NiTi2As [Pmn21, orthorhombic] | DFT (PBE) | G-modulus 72 GPa | Young's modulus (Y) 186 GPa